Simulation summary

According to hybrid DFT (HSE06), a neutral Sr-on-K antisite (site 1 of 2) in K2SrSnCl6 (R3) (30-atom cell) has a calculated widest band gap in the vicinity of the Fermi level of 2.156 eV, a calculated E_LUMO − E_HOMO of 1.994 eV, a total spin magnetic moment of the cell of 1 μ_B and a largest atomic spin magnetic moment of 0.391 μ_B.

At the HISS level, a Sb_Cu center in wurtzite-stannite Cu2HgSiS4 (1 in 8) shows a calculated widest band gap in the vicinity of the Fermi level of 1.771 eV and a calculated E_LUMO − E_HOMO of 1.771 eV.